Calculated properties

At the r²SCAN level, hexagonal Ti₃MnCu₂Al₃ (space group P6̄2m) shows an electric field gradient Vzz at Ti of -2.42 ×10²¹ V/m², a ηQ(Ti) of 0.91, a magnitude of e²qQ/h at the Ti site of 14.4 MHz, a Ti NQR frequency ν_NQR (highest line) of 2.82 MHz, an electric field gradient Vzz at Mn of 2.67 ×10²¹ V/m² and a ηQ(Mn) of 0.00.

According to r2SCAN+rVV10, monoclinic Pd₂Te₃Se (space group C2/m) has an electric field gradient Vzz at Se of -3.42 ×10²¹ V/m² and a ηQ(Se) of 0.27.

At the r²SCAN level, CsGaSn2F8 (space group P-1) shows an electric field gradient Vzz at Cs of 11.0 ×10²¹ V/m², a ηQ(Cs) of 0.79, a magnitude of e²qQ/h at the Cs site of 0.910 MHz, a Cs NQR frequency ν_NQR (highest line) of 0.182 MHz, an electric field gradient Vzz at Ga of 3.29 ×10²¹ V/m² and a ηQ(Ga) of 0.33.

According to r²SCAN, Zr3TiRu4 (space group Pmmm) has an electric field gradient Vzz at Ti of -0.68 ×10²¹ V/m², a ηQ(Ti) of 0.31, a magnitude of e²qQ/h at the Ti site of 4.03 MHz and a Ti NQR frequency ν_NQR (highest line) of 0.856 MHz.

According to r²SCAN, orthorhombic silver sulfocyanide has an electric field gradient Vzz at Ag of -8.55 ×10²¹ V/m², a ηQ(Ag) of 0.70, an electric field gradient Vzz at C of -2.87 ×10²¹ V/m², a ηQ(C) of 0.03, an electric field gradient Vzz at N of -3.96 ×10²¹ V/m² and a ηQ(N) of 0.07.

At the r²SCAN level, Sr3Ir4Si4 (space group I-43m) shows an electric field gradient Vzz at Sr of -17.1 ×10²¹ V/m², a ηQ(Sr) of 0.00, a magnitude of e²qQ/h at the Sr site of 126 MHz, a Sr NQR frequency ν_NQR (highest line) of 21.1 MHz, an electric field gradient Vzz at Si of -4.58 ×10²¹ V/m² and a ηQ(Si) of 0.00.

At the r²SCAN level, tetragonal Y₂ScCBi (space group P4/mmm) shows an electric field gradient Vzz at Y of -23.3 ×10²¹ V/m², a ηQ(Y) of 0.02, an electric field gradient Vzz at Sc of -13.3 ×10²¹ V/m², a ηQ(Sc) of 0.00, a magnitude of e²qQ/h at the Sc site of 70.9 MHz and a Sc NQR frequency ν_NQR (highest line) of 15.2 MHz.

According to r2SCAN+rVV10, monoclinic C₁₂H₁₄O₄S (space group P2₁) has an electric field gradient Vzz at S of -1.96 ×10²¹ V/m², a ηQ(S) of 0.37, a magnitude of e²qQ/h at the S site of 3.28 MHz and a S NQR frequency ν_NQR (highest line) of 1.68 MHz.

At the r²SCAN level, Sr2RhInN (space group P4/mmm) shows an electric field gradient Vzz at Sr of -7.31 ×10²¹ V/m², a ηQ(Sr) of 0.43, a magnitude of e²qQ/h at the Sr site of 53.9 MHz, a Sr NQR frequency ν_NQR (highest line) of 8.85 MHz, an electric field gradient Vzz at Rh of -10.8 ×10²¹ V/m² and a ηQ(Rh) of 0.00.

According to r2SCAN+rVV10, C17H10F5FeNO (space group P21) has an electric field gradient Vzz at O of 15.0 ×10²¹ V/m², a ηQ(O) of 0.79, a magnitude of e²qQ/h at the O site of 9.30 MHz and an O NQR frequency ν_NQR (highest line) of 2.54 MHz.

According to r²SCAN, monoclinic AgSeS (space group P2/m) has an electric field gradient Vzz at Se of 38.4 ×10²¹ V/m², a ηQ(Se) of 0.18, an electric field gradient Vzz at S of 18.0 ×10²¹ V/m², a ηQ(S) of 0.10, a magnitude of e²qQ/h at the S site of 30.1 MHz and a S NQR frequency ν_NQR (highest line) of 15.1 MHz.

At the r²SCAN level, tetragonal Ni₂ZnAl (space group P4/mmm) shows an electric field gradient Vzz at Ni of -0.12 ×10²¹ V/m², a ηQ(Ni) of 0.00, a magnitude of e²qQ/h at the Ni site of 0.466 MHz, a Ni NQR frequency ν_NQR (highest line) of 0.233 MHz, an electric field gradient Vzz at Zn of -0.30 ×10²¹ V/m² and a ηQ(Zn) of 0.00.